SiC (No. 186), Mg_Si at the C core of the vacancy-type Frank partial, 4H polytype, b = 1/4[0001], line direction ⟨11-20⟩, fault plane (0001), lowest-energy core found, one defect every 12.3 Å along the line; HSE06 on r2SCAN geometries (remark: not checked against measurements); stable q (core site, EF − EV = Eg/2) -1 e; lowest-formation-energy charge state in the bulk crystal, EF at midgap -2 e; (+1/0) transition level above the bulk valence band maximum for the defect at the dislocation core 1.29 eV; (0/-1) transition level above the bulk valence band maximum for the defect at the dislocation core 1.56 eV; (-1/-2) transition level above the bulk valence band maximum for the defect at the dislocation core 2.14 eV; (+1/0) transition level above the bulk valence band maximum for the defect in bulk material 0.32 eV
F/NH-terminated β-Si3N4(0001) (6.0 F/nm², 6.0 NH/nm²), etch step (*N)2(*NH)SiF + COF2(g) → (*N)2SiF2 + *NH(COF) (COF2 breaking the Si-N back bond (to *NH)), supercell cross-section 1.50 nm²; transition-state theory on HSE06-D3(BJ)//r2SCAN+rVV10 (remark: r2SCAN+rVV10 missed its lab check on barriers); log10 of the reaction rate per free site in s⁻¹ from the gas phase at 1 Torr and 25 °C -43.5; log10 of the reaction rate per free site in s⁻¹ from the gas phase at 1 Torr and 250 °C -24.9; log10 of the reaction rate per free site in s⁻¹ from the gas phase at 1 Torr and 600 °C -14.9; log10 k (k in s⁻¹, reaction from the adsorbed state, 25 °C) -37.1; log10 k (k in s⁻¹, reaction from the adsorbed state, 250 °C) -16.8; log10 k (k in s⁻¹, reaction from the adsorbed state, 600 °C) -6.1
V_O–H complex near the a-HfO2/a-SiO2 interface, 2.7 Å from interface 1 on the amorphous HfO2 side; TASK (remark: one site in one model; a metastable level in HSE06; the glass itself may hold the carrier; the passivant doesn't stay bonded at the defect; the same calculation in HSE06 missed its lab check); +2/+1 CTL referenced to the VBM of amorphous HfO2 0.66 eV
amorphous In-Ga-Zn-O (In:Ga:Zn = 1:1:2), O atom (bonded to 1 In, 1 Ga and 2 Zn at 1.85 to 2.31 Å), defect-free, melt-quenched sample 8; LAK on r2SCAN geometries (remark: such values missed their lab check; a learned potential made the glass); ¹⁷O quadrupole coupling constant (C_Q) -3.20 MHz
reaction Ni(iPr-amd)2* → Ni(CH3CH(CH2)NC(CH3)NCH(CH3)CH3)(iPr-amd)* + H* on Ni/Si-terminated NiSi(010) (axes b < a < c), iPr-amd: N,N'-diisopropylacetamidinate; optB88-vdW//rev-vdW-DF2 (remark: the same calculation in rev-vdW-DF2 missed its lab check; the surface itself rearranges); activation barrier relative to the adsorbed reactant 1.22 eV; transition-state level on the energy profile, with the gas-phase reactant as zero -2.58 eV
6-atom Zn cluster on the bare, p(2×2)-reconstructed Si(100) surface with buckled dimers, most stable three-dimensional or standing geometry; r2SCAN+rVV10; smallest Zn-Zn separation within the cluster 2.53 Å; shortest bond length to surface Si 2.37 Å; Σq_Bader over the cluster atoms 0.80 e; cluster net spin magnetic moment from Hirshfeld analysis 0.0 μB; cluster–support adhesion energy, E_adh (gas-phase cluster fixed in the adsorbed geometry as reference, positive for binding) 7.73 eV
CH3CH2OH* dissociation to CH2CH2OH* + H* on O/Mo(110) with 10.7 O atoms/nm², cell cross-section 1.12 nm^2; harmonic transition-state theory on RPBE//rev-vdW-DF2 (remark: the layer has a lower arrangement that the search missed; the layer rearranges into a higher form than its reference, and a lower one may exist); decadic logarithm of the forward rate coefficient in s⁻¹ at 200 °C -0.7; decadic logarithm of the forward rate coefficient in s⁻¹ at 300 °C 1.5; decadic logarithm of the forward rate coefficient in s⁻¹ at 400 °C 3.0
step CH3NCH* → CH3N* + CH* on the θ phase of CuAl2, (101) facet, Al/Cu-terminated; r2SCAN+rVV10//rev-vdW-DF2 (remark: not checked against measurements); energy change of the surface reaction, each species adsorbed on its own -0.14 eV
RuCl2(CO)3 adsorbed on Ru(0001) precovered with 15.7 Zn per nm², 1.59 nm² cell; r2SCAN+rVV10//rev-vdW-DF2 (remark: the same calculation in rev-vdW-DF2 missed its lab check on clean surfaces; it may split as it lands; an adsorbed state may be short-lived; the clean surface's cell may differ in width); E_ads − E_ads(clean surface), positive if weaker 2.70 eV
amorphous In-Ga-Zn oxide (In:Ga:Zn = 3:2:1), H atom (neighbours Ga at 1.68 Å (which has 3 O), In at 1.92 Å (5 O); nearest O at 2.46 and 2.74 Å; H at 2.17 Å) at an O vacancy holding two H (charge 0; as two H on metals; the missing O was bonded to 2 In and 2 Ga; nearest metals Ga at 1.6 Å, Ga at 1.9 Å, In at 2.9 Å, In at 3.4 Å and In at 3.5 Å); HSE06 on r2SCAN geometries (remark: such values missed their lab check, which had only other elements; a learned potential made the glass; includes a lasting rearrangement of the glass); electric quadrupole coupling constant C_Q of the ²H nucleus 0.065 MHz; EFG tensor asymmetry 0.30
zinc blende ZnSe (No. 216), substitutional Au impurity at the Zn site, total magnetization (μB): 1 for q = 0, 0 for q = -1; DFT-HSE06 (remark: from an extrapolated curve; such barriers missed their lab check, and real ones can be far lower); classical hole capture barrier at charge -1 from the configuration coordinate diagram 0.37 eV
MgO (Fm-3m), Li on Mg's site next to Ti on Mg's site, charge 0, spin 1/2, about Cs symmetry, nucleus: Ti with 6 O at 1.97 to 2.13 Å, part of the defect and with the most spin; r2SCAN on HSE06 geometries (remark: transition-metal guests' couplings missed their lab check; the orbital term is left out, and may be large; in a test radical the isotropic part was over 25% off the all-electron value); A_dip(⁴⁷Ti) (A∥ = A_iso + 2A_dip) 16.4 MHz
amorphous GaZnO_x (Ga/Zn = 1/1), O atom (bonded to 2 Ga and 1 Zn; 2.78 Å from the defect) at an O vacancy holding two H (charge 0; as two H on metals; the missing O was bonded to 2 Ga and 1 Zn; nearest metals Ga at 1.8 Å, Ga at 1.9 Å, Zn at 2.4 Å, Zn at 2.6 Å and Ga at 3.4 Å); DFT-r2SCAN (remark: not checked against measurements; a learned potential made the glass; includes a lasting rearrangement of the glass; with the core hole its sign may differ); initial-state O 1s core-level binding energy shift relative to the O average in the defect-free film 0.11 eV; change in the atom's initial-state O 1s binding energy on introducing the defect -0.11 eV
SrTiO3 glass, reaction Ti-O + HCl → Ti-Cl + H-O of one molecule with one Ti-O bond, at one 2.12 Å bond picked as typical, with the attacked Ti bonded to 5 O, and the leaving O to 2 Ti and 2 Sr at angles of 97°, 100° and 134° to the bond, before the molecule comes; r2SCAN+rVV10 (remark: a learned potential made the glass); attacked-Ti Bader charge 2.23 e; net Bader charge on the departing O -1.32 e
Co (No. 225), Cu_Co-O_i pair, supercell size: 108 sites; RPBE on rescaled r2SCAN geometries (remark: not checked against measurements; only an order of magnitude, with no vibrational entropy); equilibrium log₁₀[c_pair/(c1 c2)] in dilute solution at 100 °C (c1 and c2 for unpaired atoms, all concentrations per host atom) 1.9; equilibrium log₁₀[c_pair/(c1 c2)] in dilute solution at 400 °C (c1 and c2 for unpaired atoms, all concentrations per host atom) 1.4
alpha-Al2O3, Ga–Cu defect pair (Ga_{Al}–Cu_{i}), spin-1/2 center with charge 0 and roughly C3 symmetry; DFT-HSE06 (remark: this charge is never the stable one); net spin magnetization summed over all Al sites 0.01 electrons; net spin magnetization summed over all Cu sites 0.17 electrons; net spin magnetization summed over all Ga sites 0.34 electrons; net spin magnetization summed over all O sites 0.48 electrons